NaCeRhH6 (space group F-43m) / DFT-r2SCAN / E_f -0.52 eV atom⁻¹
BaSr₂Ga₂Sn₂ (space group Immm, no. 71) / DFT-r2SCAN / E_f -0.73 eV atom⁻¹
Co2S3 (space group P-31c) / DFT-r2SCAN / E_f -0.46 eV atom⁻¹ [measured: Co2S3 (phase not stated): formation enthalpy -51 kcal/mol (298 K)]
K₂SeBr₂F₄ (space group I4/mmm, no. 139) / DFT-r2SCAN / E_f -1.87 eV atom⁻¹